amorphous Al₂O₃ covered by crystalline Re / DFT (r2SCAN) (remark: a learned potential made the glass) / work function Φ of the detached electrode: 4.973 eV / work of adhesion Wad for rigid separation: 1.773 J/m²
amorphous ZrO₂ covered by crystalline Os₃Zr, with 4.5 interfacial O atoms per nm² / DFT (r2SCAN) (remark: a learned potential made the glass) / work function Φ of the detached electrode: 4.436 eV / work of adhesion Wad for rigid separation: 3.677 J/m²
crystalline V3TaN4 on amorphous HfO2 with 4.5 O/nm² between them / DFT (r2SCAN) (remark: a learned potential made the glass) / work function Φ of the detached electrode: 5.973 eV
amorphous Al₂O₃ covered by crystalline Zr₃HfC₄ / DFT (r2SCAN) (remark: a learned potential made the glass) / work function Φ of the detached electrode: 3.911 eV / work of adhesion Wad for rigid separation: 1.626 J/m²
amorphous Al₂O₃ covered by crystalline Cr₃Ni, with 7 interfacial O atoms per nm² / DFT (r2SCAN) (remark: a learned potential made the glass) / work function Φ of the detached electrode: 5.016 eV / work of adhesion Wad for rigid separation: 2.255 J/m²
amorphous ZrO₂ covered by crystalline Hf₃TiN₄ / DFT (r2SCAN) (remark: a learned potential made the glass) / work function Φ of the detached electrode: 2.658 eV / work of adhesion Wad for rigid separation: 3.069 J/m²
amorphous HfSiO₄ covered by crystalline Mo₃TaC₄, with 4.5 interfacial O atoms per nm² / DFT (r2SCAN) (remark: a learned potential made the glass) / work function Φ of the detached electrode: 5.301 eV
amorphous HfSiO₄ covered by crystalline MoN, with 7 interfacial O atoms per nm² / DFT (r2SCAN) (remark: a learned potential made the glass) / work function Φ of the detached electrode: 5.984 eV
amorphous ZrO₂ covered by crystalline IrRu, with 2 interfacial O atoms per nm² / DFT (r2SCAN) (remark: a learned potential made the glass) / work function Φ of the detached electrode: 5.785 eV / work of adhesion Wad for rigid separation: 1.926 J/m²
amorphous HfSiO₄ covered by largely disordered LuZr, with 2 interfacial O atoms per nm² / DFT (r2SCAN) (remark: a learned potential made the glass) / work function Φ of the detached electrode: 3.359 eV / work of adhesion Wad for rigid separation: 3.614 J/m²
amorphous HfO₂ covered by crystalline TaWC₂ / DFT (r2SCAN) (remark: a learned potential made the glass) / work function Φ of the detached electrode: 3.870 eV / work of adhesion Wad for rigid separation: 1.913 J/m²
crystalline Ag3Ni on amorphous ZrO2 / DFT (r2SCAN) (remark: a learned potential made the glass) / work function Φ of the detached electrode: 4.414 eV / work of adhesion Wad for rigid separation: 0.908 J/m²
largely disordered Sc3Ir on amorphous Al2O3 with 4.5 O/nm² between them / DFT (r2SCAN) (remark: a learned potential made the glass) / work function Φ of the detached electrode: 3.153 eV
amorphous HfO₂ covered by crystalline Au / DFT (r2SCAN) (remark: a learned potential made the glass) / work function Φ of the detached electrode: 5.281 eV / work of adhesion Wad for rigid separation: 0.471 J/m²
largely disordered Sc3Ni on amorphous HfO2 with 4.5 O/nm² between them / DFT (r2SCAN) (remark: a learned potential made the glass) / work function Φ of the detached electrode: 3.314 eV
crystalline NbTiC2 on amorphous HfSiO4 / DFT (r2SCAN) (remark: a learned potential made the glass) / work function Φ of the detached electrode: 3.651 eV / work of adhesion Wad for rigid separation: 1.066 J/m²